{"compound": "monoclinic ordered ScTiNi4Al0.5Ga1.5", "space_group": "Cm, no. 8", "method": "HSE06 hybrid DFT", "remark": "doubtful: it includes the strain energy of another functional's geometry", "mixing energy relative to ScTiNi4Al2 and ScTiNi4Ga2 in the P-6m2 structure [meV atom⁻¹]": -0.779}
{"compound": "IrPTe", "space_group": "Pbca", "system": "(001) surface, 12.2 Å film", "method": "HSE06 hybrid DFT", "ionization potential [eV]": 5.27}
{"compound": "orthorhombic Cu5Ag(110)", "space_group": "Amm2, no. 38", "system": "film 4.4 angstroms in thickness", "method": "HSE06 hybrid DFT", "DOS near EF (about ±0.2 eV) [states/eV per atom]": 0.219}
{"compound": "tetragonal Ca2TeF2", "space_group": "I4/mmm, no. 139", "system": "Te-site Bi, site fraction 1/5", "method": "r2SCAN meta-GGA", "unit cell dimension a [Å]": 3.945, "unit cell dimension c [Å]": 12.66, "⟨d⟩ from the doped site to its 20 NNs [Å]": 3.638, "ΔV_atom/V_atom [%]": 1.038}
{"compound": "hexagonal ordered Sn0.5Si0.5O2", "space_group": "P6_3mc, no. 186", "method": "rigid-ion Morse (force field)", "remark": "doubtful: the cell and its end members may not have kept one structure", "mixing energy relative to SiO2 and SnO2 in the P63/mmc structure [meV atom⁻¹]": 13.32}
{"compound": "tetragonal AlPt3Ca2Ge4", "space_group": "P-4m2, no. 115", "system": "neutral Pt vacancy (5-fold site), 30-site supercell", "method": "DFT (PBEsol)", "DOS near EF (about ±0.4 eV) [states/eV per atom]": 0.400}
{"compound": "tetragonal Pd6NbCa", "space_group": "P4/mmm, no. 123", "system": "neutral Ca vacancy, 32-site supercell", "method": "HSE06 hybrid DFT", "remark": "doubtful", "DOS near EF (about ±0.4 eV) [states/eV per atom]": 0.305}
{"compound": "cubic CdO2", "space_group": "Pa-3", "system": "neutral O vacancy, 24-atom cell, Cd-rich", "method": "TPSS", "remark": "doubtful: it includes the strain energy of another functional's geometry", "defect formation energy [eV]": -0.53}
{"compound": "K2Sn3Te5", "space_group": "C2/m", "system": "(010) surface, 9.0 Å film", "method": "PBEsol+D3(BJ)", "ionization potential [eV]": 4.41}
{"compound": "tetragonal PtTl2Cl5Br(100)", "space_group": "I4mm, no. 107", "system": "film 6.9 angstroms in thickness", "method": "HSE06 hybrid DFT", "computed energy gap [eV]": 2.96}
{"compound": "tetragonal Co3FeSc4", "space_group": "I4/mmm, no. 139", "method": "PET-OMat-S (machine-learned potential)", "volume [Å³ per atom]": 15.1}
{"compound": "tetragonal Cu4Pt5Mo(110)", "space_group": "P4/mmm, no. 123", "system": "film 5.8 angstroms in thickness", "method": "DFT (PBEsol)", "surface energy per unit area [J/m²]": 2.35}
{"compound": "triclinic SnGe6", "space_group": "P-1, no. 2", "system": "Sn-site Si, site fraction 1/4", "method": "DFT (PBEsol)", "unit cell dimension a [Å]": 4.078, "lattice parameter b [Å]": 9.097, "unit cell dimension c [Å]": 9.976, "⟨d⟩ from the doped site to its 4 NNs [Å]": 2.459, "ΔV_atom/V_atom [%]": -2.104}
{"compound": "Cs2NaCrF6", "space_group": "Fm-3m", "method": "TM", "computed max. energy gap near EF [eV]": 2.849, "computed E_LUMO − E_HOMO [eV]": 2.849}
{"compound": "trigonal ordered Cd0.75Zn0.25S0.75Te0.25", "space_group": "P3m1, no. 156", "method": "PET-OMAD-S+D3(BJ) (machine-learned potential)", "min. optical phonon freq. at Γ (imag. as negative) [cm⁻¹]": 22.90}
{"compound": "orthorhombic Sn2Cu2La3(100)", "space_group": "Immm, no. 71", "system": "film 10.9 angstroms in thickness", "method": "r2SCAN meta-GGA", "mean distance to the closest neighbouring atom [Å]": 2.819, "z_max − z_min of the slab's atomic positions [Å]": 9.012, "shortest interatomic contact [Å]": 2.382}
{"compound": "Hf4Co7Ge6", "space_group": "Im-3m", "method": "DFT (PBEsol)", "DOS near EF (about ±0.4 eV) [states/eV per atom]": 0.512}
{"compound": "CaCoGa4", "space_group": "Cmcm", "method": "HSE06 hybrid DFT", "heat of formation [eV per atom]": -0.26}
{"compound": "tetragonal AgLa4Mg3", "space_group": "P4/mmm, no. 123", "system": "Ag-site Pd, site fraction 1/4", "method": "DFT (PBEsol)", "ΔE_sub [eV]": -0.96}
{"compound": "orthorhombic SrBa2S3(100)", "space_group": "Immm, no. 71", "system": "film 11.0 angstroms in thickness", "method": "DFT (PBEsol)", "surface energy per unit area [J/m²]": 0.78}
{"compound": "tetragonal Au4Nb(101)", "space_group": "I4/mmm, no. 139", "system": "film 8.6 angstroms in thickness", "method": "r2SCAN meta-GGA", "surface energy per unit area [J/m²]": 1.41}
{"compound": "trigonal Mo2TiSe6", "space_group": "P3m1, no. 156", "method": "optB88-vdW", "DOS near EF (about ±0.4 eV) [states/eV per atom]": 0.212}
{"compound": "M-type gadolinium tantalate", "system": "Ta-site Au, site fraction 1/4", "method": "r2SCAN meta-GGA", "computed max. energy gap near EF [eV]": 2.068, "computed E_LUMO − E_HOMO [eV]": 1.711}
{"compound": "Pt4AuZn10", "space_group": "C2/m", "system": "neutral Au-on-Pt antisite (site 1 of 2), 45-atom cell", "method": "r2SCAN meta-GGA", "avg. 1NN radial relaxation around the defect (+ outward, − inward) [Å]": 0.076, "max. displacement of host atoms [Å]": 0.084}